1. cubic Y6 Zn23 in Fm-3m, cubic: DFT (r2SCAN) rigidity modulus 49 GPa, Young's modulus (Y) 122 GPa
2. tetragonal Ag1 Cu1 in P4/nmm, tetragonal: DFT (r2SCAN) rigidity modulus 30 GPa, Young's modulus (Y) 84 GPa
3. rhombohedral Li3 Pd3 Tl2 in R3m, rhombohedral: DFT (r2SCAN) rigidity modulus 17 GPa, Young's modulus (Y) 48 GPa
4. orthorhombic As1 Cu3 in Pmmn, orthorhombic: DFT (r2SCAN) rigidity modulus 32 GPa, Young's modulus (Y) 89 GPa
5. K2NiF4-type Sr2FeO4: r²SCAN+U rigidity modulus 71 GPa, Young's modulus (Y) 179 GPa
6. Pr2MgIr2 in Immm: DFT (r2SCAN) rigidity modulus 27 GPa, Young's modulus (Y) 74 GPa
7. tetragonal B2 Pb1 Se4 in I422, tetragonal: DFT (r2SCAN) rigidity modulus 24 GPa, Young's modulus (Y) 61 GPa
8. Ag2W2O7 in P-1: DFT (r2SCAN) rigidity modulus 24 GPa, Young's modulus (Y) 65 GPa